DFT results

ωB97M-V/C-PCM//B3LYP-D4 gives the aqueous cleavage of the Si-Ge bond of Si(OH)3-GeH3 (a cluster model of SiGe) by HF with H3O⁺ (3 further explicit waters, etchant at 1 mol/L, its parts already together, associative path) (remark: this method missed its lab check; in ωB97M-V/SMD it lies below a neighboring minimum, so is no barrier from that side) a free energy of the third transition state (2 hydrogen transfers) relative to the isolated reactants at 25 °C of 78.3 kJ/mol.
ωB97M-V/SMD//B3LYP-D4 gives the aqueous cleavage of the Ti-O bond of Ti(OSiH3)2(OH)-OSiH3 (a cluster model of a silicate of Ti) by F⁻ (3 further explicit waters, etchant at 1 mol/L, a path on which the metal first binds the new group) (remark: this method missed its lab check; the vibrations don't confirm a saddle; includes the metal's uptake of water; the metal may hold too few waters; forms with a further bridge, which can be much lower, were left out) a Gibbs energy ΔG of the Ti–O bond-breaking transition state TS3 at 25 °C referenced to infinitely separated reactants of 20.9 kJ/mol.